We ran r2SCAN+rVV10 on Fm-3m Pt(111) on Fd-3m Y2Ti2O7(110) (remark: this method failed a lab check: work of separation) and found that its separation work is 0.993 J/m^2.

When the PtSSe/PdS2 vdW heterojunction is calculated with r2SCAN+rVV10 with HSE06 band edges (remark: this method failed a lab check: barrier for holes), the valence-band offset (PdS2 minus PtSSe) is -0.224 eV.

We ran HSE06 with spin–orbit coupling on the ZnCdSe (31.25% Zn)/MgSe heterojunction, (001) orientation, at the in-plane lattice constant of Zn0.375Cd0.625Se and found that its conduction-band offset (MgSe minus Zn0.3125Cd0.6875Se) is 1.07 eV, its valence-band offset (Zn0.3125Cd0.6875Se minus MgSe) is 0.875 eV, its calculated band gap Eg of Zn0.3125Cd0.6875Se is 1.57 eV and its calculated band gap Eg of MgSe is 3.52 eV.

When MgCl2(0001) on top of InN(0001)B, lattice match 2 is calculated with r2SCAN+rVV10, the separation work is 0.265 J/m^2 and the shortest film–substrate distance is 3.51 Å.

When monolayer SnO supported on VN(100) is calculated with r2SCAN+rVV10 with HSE06 band edges (remark: this method failed a lab check: a barrier's change between two contacts, against spectra), the ΦBn is 1.42 eV and the ΦBp is 2.57 eV.

We ran r2SCAN+rVV10 with HSE06 band edges on Ir(001) bonded to Sr-terminated SrHfO3(010) and found that its ΦBn is 2.52 eV.

We ran HSE06 with spin–orbit coupling on the InGaAs (37.5% In)/In0.375Al0.625As0.75P0.25 heterojunction, (001) orientation, at the in-plane lattice constant of In0.375Ga0.625As and found that its conduction-band offset (In0.375Al0.625As0.75P0.25 minus In0.375Ga0.625As) is 0.761 eV, its valence-band offset (In0.375Ga0.625As minus In0.375Al0.625As0.75P0.25) is 0.380 eV, its calculated band gap Eg of In0.375Ga0.625As is 0.743 eV and its calculated band gap Eg of In0.375Al0.625As0.75P0.25 is 1.88 eV.

We ran r2SCAN+rVV10 on Pt(111) on top of ScB2(0001) and found that its separation work is 5.64 J/m^2, its shortest film–substrate distance is 2.52 Å and its contact potential difference V_CPD is 1.82 eV.

When SnF4(001) on top of monoclinic Al2O3(100) is calculated with r2SCAN+rVV10, the separation work is 0.272 J/m^2, the shortest film–substrate distance is 2.20 Å and the interface dipole barrier is -0.0680 eV.

We ran HSE06 with r2SCAN's spin-orbit shift on the SnSe2/SiH vdW heterojunction (remark: unreliable, as it has next to no gap) and found that its calculated band gap Eg of SiH is 2.91 eV and its calculated band gap Eg of SnSe2 is 1.45 eV.

We ran r2SCAN+rVV10 on LaScO3(100) on top of SrSnO3(001) and found that its separation work is 3.02 J/m^2, its shortest film–substrate distance is 2.06 Å and its interface dipole barrier is -0.212 eV.

We ran r2SCAN+rVV10 with HSE06 band edges on NbRu(111)/MoO3(100) (remark: this method failed a lab check: a barrier's change between two metals on one substrate) and found that its ΦBn is 0.179 eV and its ΦBp is 3.02 eV.

We ran r2SCAN+rVV10 on hexagonal La(0001) on top of YNi2(111) and found that its shortest film–substrate distance is 2.66 Å.

When In(101)/ScF3(110) is calculated with r2SCAN+rVV10 with HSE06 band edges (remark: this method failed a lab check: a barrier's change between two metals on one substrate), the ΦBn is 0.697 eV and the ΦBp is 8.10 eV.

When a hexagonal CdS(11-20)/MnF2(110) heterostructure is calculated with r2SCAN+rVV10 with HSE06 band edges, the valence-band offset (CdS minus MnF2) is 0.569 eV and the conduction-band offset (CdS minus MnF2) is -2.06 eV.

We ran r2SCAN+rVV10 with HSE06 band edges on Fm-3m Al(111) on P63/mmc BN(0001) (remark: this method failed a lab check: a barrier's change between two metals on one substrate) and found that its ΦBn is 2.62 eV and its ΦBp is 2.89 eV.